DFT results

According to vdW-DF-C09, MoSeTe [Pm] has a cell volume per atom of 23 Å3/atom.
According to rev-vdW-DF2, PbSiCSn [P3m1] (P = 3 GPa) has a cell length a of 3.312 Å, a unit cell dimension c of 25.86 Å, a crystal density of 7.425 g/cm^3, an average nearest-neighbor distance of 2.311 Å, a d_min(Sn–first shell) of 2.119 Å and a maximum distance from Sn to its first-shell neighbors of 3.557 Å.
According to DFT (PBEsol), ordered In0.5Al0.5N [P3m1] (+2% equibiaxial strain in (10-10), other strain components zero) has a strain energy of 11.96 meV per atom and a mean in-plane normal stress in the tension-positive convention of 7.247 GPa.
According to DFT (PBEsol), WZrHf2C4 [C2/m] has a cell volume per atom of 12 Å3/atom.